Calculated properties

Be1 Mg1 O8 Se2 [P$\bar{4}$, no. 81], (001) surface plane
functional: r2SCAN
surface formation energy: 0.65 J m⁻²

cadmium oxide (CdO) [Pm$\bar{3}$m, no. 221]
functional: G0W0@HSE06 with spin-orbit coupling
signed inversion gap at the G0W0 level (negative when bands are inverted): 0.73 eV
classification margin from one-shot GW: 0.73 eV

rock-salt lanthanum arsenide [Fm$\bar{3}$m, no. 225]
functional: r2SCAN
bulk modulus: 70 GPa
expt.: bulk modulus = 92 GPa

Al2 As1 Au5 Sr1 [Pmmn, no. 59]
functional: r2SCAN
average volume per atom: 19.6 Å³/atom

Ag2 Al1 B1 O4 [P$\bar{3}$, no. 147]
functional: r2SCAN
average volume per atom: 11.2 Å³/atom

PO2F [P21]
functional: HSE06
theoretical energy band gap: 7.68 eV

Bi1 Ni3 S2 Tl1 [R$\bar{3}$m, no. 166]
functional: r2SCAN
mass density: 8.85 g/cm^3
signed distance to the hull of all other phases (positive above): 15 meV per atom
cohesive energy: 3.78 eV/atom
total DOS at the Fermi energy: 0.50 per eV per atom

Mn8CuAl3B8 [P2/m]
functional: r2SCAN
average volume per atom: 9.7 Å³/atom

Co2 In7 Ni1 [I4/mmm, no. 139]
functional: r2SCAN
maximum local magnetic moment: 1.38 μB
magnetisation μ$_{0M}$: 0.00 T
absolute DOS spin polarization at E$_{F}$: 0.00 %
energy gain of the FM state over the most stable alternative spin configuration: -61 meV per magnetic atom

Ag1 F1 O1 [P$\bar{1}$, no. 2]
functional: HSE06
theoretical lowest direct bandgap: 2.04 eV

Bi2 Cu1 In1 O6 [P$\bar{1}$, no. 2]
functional: PET-MAD, harmonic, on a structure that the potential relaxed and DFT didn't
lowest Γ-point optical phonon frequency from a machine-learned potential (negative if imaginary): 68 cm⁻¹
maximum phonon frequency at Γ from a machine-learned interatomic potential (no NAC): 610 cm⁻¹
lowest vibrational wavenumber among modes that double the unit cell (machine-learned force field, negative when imaginary): 43 cm⁻¹
frequency of the most unstable phonon mode with a machine-learned interatomic potential (negative, or 0 if all modes are stable): 0 cm⁻¹
upper limit of the phonon spectrum predicted by an ML potential: 634 cm⁻¹
average phonon frequency from a machine-learning interatomic potential: 284 cm⁻¹

Al1 C1 N1 Si1 [P3m1, no. 156]
functional: HSE06
theoretical energy band gap: 4.41 eV